Simulation summary

Crystal & Case & Theory & Remark & Effective number of neighbours coordinating zirconium & Maximum zirconium offset with respect to its site in the ideal structure [Å] & ⟨Hf–X⟩ bond length [Å] & Shortest Hf bond length [Å] & Effective number of neighbours coordinating hafnium & Maximum hafnium offset with respect to its site in the ideal structure [Å] \\
\hline
BaZrO3 (perovskite, 8 f.u. cell, 4 Hf in place of Zr) & one quasi-random cell, stress-free, space group P42/mmc & r2SCAN+rVV10 & not checked against measurements & 6 & 0.00 & 2.085 & 2.080 & 6 & 0.00 \\